DFT results

According to r2SCAN+rVV10, NiAs-type MgTe (No. 194) has a root-mean-square displacement of Mg along one axis at 0 K of 0.065 Å and a root-mean-square displacement of Te along one axis at 0 K of 0.040 Å.
At the r²SCAN level, TlPO4 (No. 63) shows a root-mean-square displacement of Tl along one axis at 0 K of 0.033 Å, a root-mean-square displacement of P along one axis at 0 K of 0.041 Å and a root-mean-square displacement of O along one axis at 0 K of 0.061 Å.
At the r²SCAN level, ZnMnAlS4 (No. 74) shows a root-mean-square displacement of Zn along one axis at 0 K of 0.046 Å, a root-mean-square displacement of Mn along one axis at 0 K of 0.044 Å, a root-mean-square displacement of Al along one axis at 0 K of 0.053 Å and a root-mean-square displacement of S along one axis at 0 K of 0.050 Å.
At the r²SCAN level, LaTa3O9 (Pnma) shows a root-mean-square displacement of La along one axis at 0 K of 0.035 Å, a root-mean-square displacement of Ta along one axis at 0 K of 0.027 Å and a root-mean-square displacement of O along one axis at 0 K of 0.055 Å.
According to r²SCAN, SrZnAs2O7 (No. 14) has a root-mean-square displacement of Sr along one axis at 0 K of 0.043 Å, a root-mean-square displacement of Zn along one axis at 0 K of 0.043 Å, a root-mean-square displacement of As along one axis at 0 K of 0.036 Å and a root-mean-square displacement of O along one axis at 0 K of 0.060 Å.
According to r²SCAN, Heusler Co2TiGe has a root-mean-square displacement of Co along one axis at 0 K of 0.039 Å, a root-mean-square displacement of Ti along one axis at 0 K of 0.038 Å and a root-mean-square displacement of Ge along one axis at 0 K of 0.036 Å.
At the r²SCAN level, KNaLaNbO5 (P4/nmm) shows a root-mean-square displacement of K along one axis at 0 K of 0.070 Å, a root-mean-square displacement of Na along one axis at 0 K of 0.059 Å, a root-mean-square displacement of La along one axis at 0 K of 0.033 Å, a root-mean-square displacement of Nb along one axis at 0 K of 0.033 Å and a root-mean-square displacement of O along one axis at 0 K of 0.061 Å.
At the r2SCAN+U level, Cs2V4O9 (P42/m) shows a root-mean-square displacement of Cs along one axis at 0 K of 0.049 Å, a root-mean-square displacement of V along one axis at 0 K of 0.040 Å and a root-mean-square displacement of O along one axis at 0 K of 0.064 Å.
At the r2SCAN+rVV10 level, CrSb2S6 (No. 12) shows a root-mean-square displacement of Cr along one axis at 0 K of 0.042 Å, a root-mean-square displacement of Sb along one axis at 0 K of 0.038 Å and a root-mean-square displacement of S along one axis at 0 K of 0.053 Å.
According to r2SCAN+rVV10, CaSeO4·2H2O (No. 15) has a root-mean-square displacement of Ca along one axis at 0 K of 0.051 Å, a root-mean-square displacement of H along one axis at 0 K of 0.146 Å, a root-mean-square displacement of Se along one axis at 0 K of 0.039 Å and a root-mean-square displacement of O along one axis at 0 K of 0.071 Å.
At the r²SCAN level, La2O2(O2) (No. 12) shows a root-mean-square displacement of La along one axis at 0 K of 0.032 Å and a root-mean-square displacement of O along one axis at 0 K of 0.060 Å.
At the r²SCAN level, dissakisite CaLaMgAl2Si3O12(OH) shows a root-mean-square displacement of Ca along one axis at 0 K of 0.050 Å, a root-mean-square displacement of La along one axis at 0 K of 0.034 Å, a root-mean-square displacement of Mg along one axis at 0 K of 0.050 Å, a root-mean-square displacement of Al along one axis at 0 K of 0.043 Å, a root-mean-square displacement of H along one axis at 0 K of 0.120 Å and a root-mean-square displacement of Si along one axis at 0 K of 0.039 Å.
According to r²SCAN, Mn2GaCr3S8 (No. 166) has a root-mean-square displacement of Mn along one axis at 0 K of 0.046 Å, a root-mean-square displacement of Ga along one axis at 0 K of 0.044 Å, a root-mean-square displacement of Cr along one axis at 0 K of 0.041 Å and a root-mean-square displacement of S along one axis at 0 K of 0.048 Å.
At the r²SCAN level, Ag2PdF5 (No. 15) shows a root-mean-square displacement of Ag along one axis at 0 K of 0.048 Å, a root-mean-square displacement of Pd along one axis at 0 K of 0.037 Å and a root-mean-square displacement of F along one axis at 0 K of 0.072 Å.
At the r2SCAN+U level, sarcopside-type Ni3(PO4)2 shows a root-mean-square displacement of Ni along one axis at 0 K of 0.040 Å, a root-mean-square displacement of P along one axis at 0 K of 0.038 Å and a root-mean-square displacement of O along one axis at 0 K of 0.054 Å.
According to r2SCAN+rVV10, Ag2CdSnTe3S (No. 8) has a root-mean-square displacement of Ag along one axis at 0 K of 0.057 Å, a root-mean-square displacement of Cd along one axis at 0 K of 0.050 Å, a root-mean-square displacement of Sn along one axis at 0 K of 0.042 Å, a root-mean-square displacement of Te along one axis at 0 K of 0.044 Å and a root-mean-square displacement of S along one axis at 0 K of 0.056 Å.
According to r²SCAN, MgB4 (Pnma) has a root-mean-square displacement of Mg along one axis at 0 K of 0.058 Å and a root-mean-square displacement of B along one axis at 0 K of 0.052 Å.
At the r2SCAN+rVV10 level, rhombohedral Bi (No. 166) shows a root-mean-square displacement of Bi along one axis at 0 K of 0.038 Å.
At the r²SCAN level, YTiSbO6 (No. 149) shows a root-mean-square displacement of Y along one axis at 0 K of 0.037 Å, a root-mean-square displacement of Ti along one axis at 0 K of 0.040 Å, a root-mean-square displacement of Sb along one axis at 0 K of 0.030 Å and a root-mean-square displacement of O along one axis at 0 K of 0.054 Å.
At the r²SCAN level, monoclinic ZrO2 (P21/c) shows a root-mean-square displacement of Zr along one axis at 0 K of 0.031 Å and a root-mean-square displacement of O along one axis at 0 K of 0.054 Å.
At the r²SCAN level, Mg2MnIn3S8 (No. 12) shows a root-mean-square displacement of Mg along one axis at 0 K of 0.058 Å, a root-mean-square displacement of Mn along one axis at 0 K of 0.048 Å, a root-mean-square displacement of In along one axis at 0 K of 0.041 Å and a root-mean-square displacement of S along one axis at 0 K of 0.052 Å.
At the r2SCAN+rVV10 level, Cd2ZnSe2S (Cmc21) shows a root-mean-square displacement of Cd along one axis at 0 K of 0.047 Å, a root-mean-square displacement of Zn along one axis at 0 K of 0.049 Å, a root-mean-square displacement of Se along one axis at 0 K of 0.045 Å and a root-mean-square displacement of S along one axis at 0 K of 0.052 Å.
At the r²SCAN level, Sr2Mg2P3 (No. 12) shows a root-mean-square displacement of Sr along one axis at 0 K of 0.043 Å, a root-mean-square displacement of Mg along one axis at 0 K of 0.057 Å and a root-mean-square displacement of P along one axis at 0 K of 0.052 Å.
According to r2SCAN+U, orthorhombic SmMnO3 has a root-mean-square displacement of Sm along one axis at 0 K of 0.031 Å, a root-mean-square displacement of Mn along one axis at 0 K of 0.037 Å and a root-mean-square displacement of O along one axis at 0 K of 0.055 Å.